Calculated properties

Ga6PSb5 in Pmm2; PET-OMat-S (machine-learned potential); enthalpy of formation: -0.16 eV/atom